Simulation summary

delta-AuSn, under an applied pressure of 4 GPa; DFT-PBEsol; (V − V_0)/V_0: -3.868 %
spinel FeIn2S4; DFT-PBEsol; ρ_calc: 4.747 g cm⁻³; average nearest-neighbor distance: 2.378 Å; cell parameter a: 10.50 Å; average distance from the Fe site to its 4 nearest neighbors: 2.282 Å [measured: density 4.59 g/cm³ (indite), a = 10.618 Å (indite, disordered cation model)]